Calculated properties

At the HSE level, SnRb2BrCl3I2 (space group Fmm2) shows a theoretical density of 3.628 g cm⁻³, a mean nearest-neighbour distance of 2.873 Å, a lattice constant a of 10.92 Å, a b-axis length of 10.96 Å, a cell parameter along the c axis of 11.16 Å and a mean bond length at the Rb site for 12-fold coordination of 3.901 Å.
According to r²SCAN, magnesium zinc sodium fluoride (MgZnNa2F6) (space group Fm-3m) has a theoretical density of 3.404 g cm⁻³, a mean nearest-neighbour distance of 2.115 Å, a lattice constant a of 7.868 Å and an average nearest-neighbor distance at the 12-coordinate Na site of 2.782 Å.
At the r²SCAN level, intermetallic BaSrZnAg (space group F-43m) shows a theoretical density of 5.196 g cm⁻³, a mean nearest-neighbour distance of 3.457 Å, a lattice constant a of 7.984 Å and an average nearest-neighbor distance at the 8-coordinate Zn site of 3.457 Å.
According to HSE, CdAu2SiS3Te (space group Cm) has a theoretical density of 6.431 g cm⁻³, a mean nearest-neighbour distance of 2.303 Å, a lattice constant a of 8.437 Å, a b-axis length of 7.959 Å, a cell parameter along the c axis of 7.146 Å and a cell angle beta (conventional cell) of 125.3 °.
According to r²SCAN+D3(BJ), HfZrPtSe6 (space group P3m1) has a theoretical density of 7.203 g cm⁻³, a mean nearest-neighbour distance of 2.621 Å, a lattice constant a of 3.743 Å, a cell parameter along the c axis of 17.83 Å and an average nearest-neighbor distance at the 3-coordinate Se site of 2.621 Å.
At the r²SCAN level, Zn4OTe3 (space group P-43m) shows a theoretical density of 5.847 g cm⁻³, a mean nearest-neighbour distance of 2.289 Å, a lattice constant a of 5.724 Å and a mean bond length at the Te site for 4-fold coordination of 2.639 Å.
According to r²SCAN, Ca5As8 (space group C2/m) has a theoretical density of 4.014 g cm⁻³, a mean nearest-neighbour distance of 2.633 Å, a lattice constant a of 7.184 Å, a b-axis length of 12.40 Å, a cell parameter along the c axis of 7.808 Å and a cell angle beta (conventional cell) of 107.9 °.
According to r²SCAN, B5N4Sb (space group I-4) has a theoretical density of 4.807 g cm⁻³, a mean nearest-neighbour distance of 1.655 Å, a lattice constant a of 6.343 Å, a cell parameter along the c axis of 3.981 Å and an average nearest-neighbor distance at the 4-coordinate Sb site of 2.051 Å.
At the r²SCAN level, cubic perovskite FeSrO3 (space group Pm-3m) shows a theoretical density of 5.674 g cm⁻³, a mean nearest-neighbour distance of 2.072 Å, a lattice constant a of 3.827 Å and an average nearest-neighbor distance at the 12-coordinate Sr site of 2.706 Å. In the lab, it shows a density of 5.488 g/cm³ (perovskite, from unit-cell volume) and a = 3.869 Å (perovskite, cubic or pseudocubic cell).
At the GGA-PBEsol level, CsK2OBr (space group P4/mmm) shows a theoretical density of 3.254 g cm⁻³, a mean nearest-neighbour distance of 2.878 Å and a lattice constant a of 5.213 Å.
According to r²SCAN, B4As3P (space group P-43m) has a theoretical density of 4.716 g cm⁻³, a mean nearest-neighbour distance of 2.018 Å, a lattice constant a of 4.722 Å, a mean bond length at the P site for 4-fold coordination of 1.991 Å and a mean bond length at the As site for 4-fold coordination of 2.063 Å.
According to r²SCAN, AgBC4P4 (space group P-43m) has a theoretical density of 1.763 g cm⁻³, a mean nearest-neighbour distance of 1.644 Å, a lattice constant a of 6.492 Å and an average P nearest-neighbor distance of 1.545 Å.